First-principles data

Ga3Ta5, (100) slab, ≈10-Å-thick layer
functional: PBEsol
electronic density of states near the Fermi level (within about 0.2 eV): 0.837 states/eV per atom